Zr12Co6Sb (space group Im-3)
functional: r2SCAN
magnetic moment on the zirconium atom: 0.05 μB

Ca3Ag3Al8 (space group Immm)
functional: r2SCAN
400–700 nm absorption cross section per volume of a sphere in water in the small-particle limit: 12 μm²/μm³
700–1350 nm absorption cross section per volume of a sphere in water in the small-particle limit: 3.8 μm²/μm³

SrLaPt2P2 (space group P63/mmc)
functional: r2SCAN
heat of formation: -1.41 eV atom⁻¹

La3WO6Cl3 (space group P63/m)
functional: r2SCAN
E above hull: 0.0 meV per atom
cohesive energy per atom: 6.35 eV atom⁻¹
density ρ: 6.33 g cm⁻³
formation energy E_f calculated with spin–orbit coupling (SOC): -3.213 eV atom⁻¹

SrPdIn (space group C2/m)
functional: r2SCAN
principal EFG component V_zz at the Sr site: -4.10 ×10²¹ V/m²
η of the EFG at Sr: 0.01
magnitude of C_Q(Sr): 30.2 MHz
highest NQR transition frequency for Sr: 5.04 MHz
principal EFG component V_zz at the Pd site: 11.5 ×10²¹ V/m²
η of the EFG at Pd: 0.14

VCrMn (space group I4mm)
functional: r2SCAN
V–Cr nearest-neighbor distance: 2.56 Å
V–Mn nearest-neighbor distance: 2.59 Å

Pd9InSn2 (space group P4/mmm)
functional: r2SCAN
heat of formation: -0.49 eV atom⁻¹

rubidium hexaiodotellurate(IV) (space group Fm-3m)
functional: r2SCAN+rVV10
heat of formation: -0.88 eV atom⁻¹

K3NaCr2Br9 (space group P-3m1)
functional: r2SCAN+U+rVV10
avg. Bader vol. (K): 24.1 Å3
avg. Bader vol. (Na): 8.4 Å3
avg. Bader vol. (Cr): 10.9 Å3
avg. Bader vol. (Br): 37.5 Å3

BaMgSn2 (space group Pnma)
functional: r2SCAN
N(E_F): 0.16 per eV per atom

Th2GeSe (space group R-3m)
functional: r2SCAN+rVV10
wavelength at the reflectance minimum: 730 nm
minimum reflectance of the dip: 24 %

SrRuGa4 (space group Pmma)
functional: r2SCAN
interband imaginary permittivity ε″ at 3 eV: 14
interband imaginary permittivity ε″ at 5 eV: 9.3

BaCe2NpN5 (space group Immm)
functional: r2SCAN
calculated bandgap energy: 0.10 eV

YCuSnTeSe2 (space group Cmcm)
functional: r2SCAN + SOC
energy separation of the spin-split valence bands: 0.00 meV
coefficient α of the SOC-induced valence-band spin splitting: 0.00 eV Å
CB spin splitting: 0.00 meV
spin-splitting coefficient α_CB: 0.00 eV Å

Y6Sb2PTe3 (space group C2/m)
functional: r2SCAN+rVV10
reflectance at 450 nm: 32 %
reflectance at 550 nm: 29 %
reflectance at 633 nm: 26 %
reflectance at 650 nm: 25 %

C10H10Cl2N2O (space group P-1)
functional: HSE06
calculated bandgap energy: 4.76 eV